Computed values

formula	symmetry	system	theory	remark	result
Ba3Ru2OsO9	R-3m	189Os Mössbauer spectrum	r²SCAN	-	quadrupole coupling (Os) -1.73 mm/s; field gradient Vzz (Os) -2.42 ×10²¹ V/m²; field gradient's asymmetry (Os) 0.00
Pd9FeZr2	P4/mmm, no. 123	-	r²SCAN + spin-orbit coupling	-	magnetic anisotropy constant 0.035 MJ/m³; magnetic anisotropy energy 0.041 meV per magnetic atom
CuSr2	Pnma, no. 62	-	r²SCAN+rVV10	-	plasma frequency 1.81 eV; rms Fermi velocity 2.91 ×10⁵ m/s; resistivity times mean free path 48.3 ×10⁻¹⁶ Ω m²; lowest plasma frequency 1.55 eV; highest plasma frequency 2.23 eV; resistivity times mean free path along best axis 34.2 ×10⁻¹⁶ Ω m²
Zn4AuNb	P6/mmm, no. 191	-	r²SCAN	-	field gradient Vzz (Au) -27.5 ×10²¹ V/m²; field gradient's asymmetry (Au) 0.00
KSiF6	R-3m	-	r²SCAN	-	spin wave stiffness 173 meV Å²; exchange stiffness 0.65 pJ/m
Ru0.75Ta1.25O5	C2/c, no. 15	chemically disordered alloy	r²SCAN	-	net spin moment 0.00 μB/atom
Zn2La2I	R-3m, no. 166	-	r²SCAN+rVV10	-	plasma frequency 1.06 eV; rms Fermi velocity 2.12 ×10⁵ m/s; resistivity times mean free path 98.1 ×10⁻¹⁶ Ω m²; lowest plasma frequency 0.71 eV; highest plasma frequency 1.20 eV; resistivity times mean free path along best axis 79.7 ×10⁻¹⁶ Ω m²
SrPdIrO6	P-31c	-	r²SCAN	-	field gradient Vzz (Ir) 9.98 ×10²¹ V/m²; field gradient's asymmetry (Ir) 0.00
Ga3Y10As3	P-62m, no. 189	-	r²SCAN	-	Curie Weiss temperature 53 K
Sn2Al3MnSc3	P-62m, no. 189	-	r²SCAN + spin-orbit coupling	-	magnetic anisotropy constant 0.039 MJ/m³; magnetic anisotropy energy 0.042 meV per magnetic atom
amorphous ZnSnO3	-	Mn on Sn's site	HSE	this method failed its lab check; a learned potential made the glass	standard deviation over sites of the transition level above valence band (0/-1) 0.27 eV
InAsTe3	P21/m, no. 11	-	r²SCAN+rVV10	-	field gradient's asymmetry (In) 0.01
ZnCd4Te5	R3m, no. 160	Mn-on-Zn substitution (Mn_Zn), under the most favorable growth conditions for the defect	r²SCAN+rVV10 with HSE06 band edges	-	formation energy with Fermi level in mid gap -0.06 eV
CaBe2Ge2-type Pt2SrAs2	-	-	r²SCAN	-	width of hyperbolic range 0.00 eV
ZnBa2O3	C2/c, no. 15	conduction electrons	r²SCAN + spin-orbit coupling	-	highest power factor over relaxation time (300 K) 6.0 ×10¹⁰ W/(m K² s)
Co2AuGe4	R-3m	-	r²SCAN	-	quadrupole coupling size (Au) 432 MHz; highest NQR line (Au) 216 MHz